{"formula": "Cm5PS4", "sg": "R-3m", "xc": "DFT (r2SCAN)", "minimum Cm–S interatomic distance [Å]": 2.81, "minimum Cm–P interatomic distance [Å]": 2.82}